First-principles data

* (10-10)-oriented YMgGa surface [#189], outermost layer Ga, subsurface Y: r2SCAN work function Φ 3.86 eV
* (0001)-oriented Y6GaBi2 surface [#189], outermost layer Y3Ga, subsurface Y3Bi2: r2SCAN+rVV10 work function Φ 3.39 eV
* Pb4O(BO3)(PO4) [#14], point defect V_B: HSE06 E(+1/-3) - E_VBM 1.50 eV, E_CBM - E(+1/-3) 2.42 eV
* ZrGeTe [#129]: r2SCAN minimum Ge–Ge interatomic distance 2.66 Å, Zr–Ge nearest-neighbor distance 2.87 Å, Zr–Te nearest-neighbor distance 2.97 Å
* Fe0.375Ge0.625Se2 [#122], random substitutional alloy: r2SCAN+rVV10 site-averaged size of the atomic-sphere spin moment on iron 3.13 μ_B
* stannite Ag2CdSnS4: r2SCAN+rVV10 calculated direct band gap 0.61 eV, calculated energy gap including spin-orbit interaction 0.58 eV
* (211)-oriented filled skutterudite YFe4P12 surface, outermost layer P, subsurface FeP2 (out of Fe2P2) and P and, on the other side, outermost layer P, subsurface Fe (out of Fe2P2), P, P and P: r2SCAN surface energy γ̄ (mean of top and bottom surfaces) 1.85 J m⁻², half the trace of the mean surface stress tensor (tensile positive) 0.1 N/m
* wurtz-stannite CCdTS, point defect H_i, in the growth regime where the defect forms most readily: r2SCAN with HSE06 band edges (remark: further charges may be stable) E_form (E_F at midgap) 1.38 eV
* CaYRhPd [#216], point defect V_Y^{0}, under yttrium-rich conditions: r2SCAN defect formation energy without geometry optimisation 4.04 eV, net moment change 0.0 μ_B
* PtAs2 (platinum diarsenide) [#205], single As ↔ Pt site swap, charge: 0: r2SCAN total energy change on exchanging the positions of two nearby atoms 4.40 eV
* Sn2O(SO4) (tin(II) oxysulfate) [#114], point defect F_O, 8e site (0.15, 0.32, 0.44): r2SCAN with HSE06 band edges E(+1/-1) - E_VBM 1.68 eV, E_CBM - E(+1/-1) 2.91 eV
* (001)-oriented BaLaBS4 surface [#11], outermost layer Ba, subsurface S, from the bulk band edges: HSE06 CBM depth below vacuum 0.93 eV
* cubic indium(III) phosphide [#216], O_P–H_i center: HSE06 (remark: O_P–H_i(0) has rearranged away from the named sites) pair binding energy for E_F at the CBM (isolated defects minus complex) 1.64 eV, pair binding energy for neutral pair from neutral constituents (isolated defects minus complex) 1.69 eV
* CaSbS2F [P4/nmm]: r2SCAN+rVV10 monolayer thickness between outermost atomic centers 10.27 Å, relaxation strain of the exfoliated layer 0.0 %, basal spacing of the crystal 13.56 Å, shortest interlayer contact 3.48 Å
* wurtzite-stannite Cu2CdSiS4, point defect P_Si: r2SCAN with HSE06 band edges (remark: further charges may be stable) E(+1/-1) - E_VBM 1.69 eV, E_CBM - E(+1/-1) 0.64 eV
* Mg2SiO4 (magnesium orthosilicate) [#164], point defect Al_Si: HSE06 (remark: further charges may be stable) E(0/-1) - E_VBM 1.13 eV, E_CBM - E(0/-1) 5.54 eV